Calculations on a Zn atom (bonded to 4 O at 1.93 to 2.01 Å) (the lower in coupling of 2 such) in amorphous oxide of In and Zn in the atomic ratio 1:5 (quenched structure 4, no defects) with LAK on r2SCAN geometries (remark: such values missed their lab check; a learned potential made the glass) yield a C_Q(⁶⁷Zn) of -11.0 MHz. With r2SCAN, we obtain for a Zn atom (bonded to 4 O; 3.84 Å from the defect) at an O vacancy (charge +2; the missing O was bonded to 1 Ga and 2 Zn; nearest metals Zn at 2.3 Å, Zn at 2.4 Å, Zn at 2.9 Å, Ga at 3.0 Å and Ga at 3.1 Å) in amorphous oxide with a metal composition of In:Ga:Zn = 1:3:6 (remark: such values missed their lab check; a learned potential made the glass; includes a lasting rearrangement of the glass) a C_Q(⁶⁷Zn) of 30.0 MHz and an EFG asymmetry parameter η of 0.89. With HSE06 on r2SCAN geometries, we obtain for a Zn atom (bonded to 4 O; 3.11 Å from the defect) at interstitial H (charge -1; as H on metal; nearest metals Ga at 1.6 Å, Zn at 2.5 Å, Zn at 3.0 Å, Zn at 3.1 Å and Zn at 3.2 Å) in amorphous oxide of Ga and Zn in the atomic ratio 2:1 (remark: such values missed their lab check; a learned potential made the glass; usually not the lowest form at this charge; the sign means little, as η is near 1) a C_Q(⁶⁷Zn) of -19.5 MHz. Calculations on a Zn atom (bonded to 4 O; to 5 O without the defect; 2.09 Å from the defect) at an O vacancy (charge 0; the missing O was bonded to 3 In and 1 Zn; nearest metals In at 2.1 Å, Zn at 2.1 Å, In at 2.1 Å, In at 2.4 Å and In at 3.8 Å) in amorphous oxide of In and Zn in the atomic ratio 5:1 with r2SCAN (remark: such values missed their lab check; a learned potential made the glass; it may ionize in a larger cell) yield a C_Q(⁶⁷Zn) of 12.9 MHz and an EFG asymmetry parameter η of 0.41. Calculations on a Zn atom (bonded to 4 O at 1.93 to 2.08 Å) in amorphous Ga-Zn oxide (Ga:Zn = 1:2) (defect-free, quenched sample 6) with LAK on r2SCAN geometries (remark: such values missed their lab check; a learned potential made the glass) yield a C_Q(⁶⁷Zn) of 25.0 MHz. Calculations on a Zn atom (bonded to 3 O and 1 H; to 4 O without the defect; 1.65 Å from the defect) at an O vacancy holding one H (charge -1; as H on metal; the missing O was bonded to 4 Zn; nearest metals Zn at 1.9 Å, Zn at 2.0 Å, Zn at 2.1 Å, Zn at 2.2 Å and Zn at 3.4 Å) in amorphous oxide of Ga and Zn in the atomic ratio 1:5 with HSE06 on r2SCAN geometries (remark: such values missed their lab check; a learned potential made the glass; it may ionize in a larger cell; metals trap two of the electrons, and in HSE06 such forms are almost never as stable as charge +1; the sign means little, as η is near 1) yield a C_Q(⁶⁷Zn) of 15.1 MHz. With LAK on r2SCAN geometries, we obtain for a Zn atom (bonded to 4 O at 1.97 to 2.07 Å) in amorphous oxide of In and Zn in the atomic ratio 1:2 (quenched structure 3, no defects) (remark: such values missed their lab check; a learned potential made the glass) a C_Q(⁶⁷Zn) of 20.3 MHz. With LAK on r2SCAN geometries, we obtain for a Zn atom (bonded to 4 O; 3.30 Å from the defect) at interstitial H (charge -1; as a hydroxyl; nearest metals Zn at 2.4 Å, Zn at 2.9 Å, In at 2.9 Å, Zn at 2.9 Å and In at 3.0 Å) in amorphous oxide of In and Zn in the atomic ratio 1:3 (remark: such values missed their lab check; a learned potential made the glass; it may ionize in a larger cell; metals trap two of the electrons, and in HSE06 such forms are almost never as stable as charge +1; includes a lasting rearrangement of the glass) a C_Q(⁶⁷Zn) of 37.4 MHz. Calculations on a Zn atom (bonded to 4 O; 3.49 Å from the defect) at an O vacancy (charge +2; the missing O was bonded to 2 In and 1 Zn; nearest metals Zn at 2.1 Å, In at 2.4 Å, In at 2.8 Å, Zn at 3.1 Å and Zn at 3.1 Å) in amorphous oxide with a metal composition of In:Ga:Zn = 2:1:3 with LAK on r2SCAN geometries (remark: such values missed their lab check; a learned potential made the glass; includes a lasting rearrangement of the glass) yield a C_Q(⁶⁷Zn) of 13.5 MHz. Calculations on a Zn atom (bonded to 4 O; 3.85 Å from the defect) at an O vacancy holding two H (charge +2; as one H on metal and a hydroxyl; the missing O was bonded to 2 Ga and 1 Zn; nearest metals Ga at 1.8 Å, Zn at 2.2 Å, Ga at 2.9 Å, Zn at 3.1 Å and Ga at 3.2 Å) in amorphous oxide of Ga and Zn in the atomic ratio 1:1 with r2SCAN (remark: such values missed their lab check; a learned potential made the glass) yield a C_Q(⁶⁷Zn) of -27.3 MHz and an EFG asymmetry parameter η of 0.64.